{"formula": "monoclinic HfO2", "sg": "#14", "case": "Mg(Hf), net spin moment: 1 μB for charge -1, 0 μB for charge -2", "xc": "DD-r²SCAN", "remark": "one charge is never the lowest (negative U)", "mass-weighted displacement ΔQ between charge states -1 and -2 [amu^½ Å]": 3.21, "peak atomic displacement for the -1/-2 charge-state pair [Å]": 0.17}